{"formula": "hydroxylated α-Al2O3(1-102), with 4.1 terminal OH and 4.1 bridging OH per nm²", "case": "etch step *Al + *OH + HF(g) + NH3(g) → *Al-F + H2O(g) + NH3(g) (HF turning OH into H2O, with NH3 as the proton's relay), 1.22 nm² cell", "xc": "r2SCAN+rVV10", "position of the slab's highest filled level prior to reaction, with the vacuum level set to zero [eV]": -6.53, "E_LUMO (slab, before reaction, vs. vacuum) [eV]": -1.34, "top of the slab's occupied states relative to vacuum at the end of the step, with any evolved gas removed [eV]": -6.79, "vacuum-referenced energy of the slab's lowest unoccupied state after reaction and desorption of any volatile product [eV]": -1.76}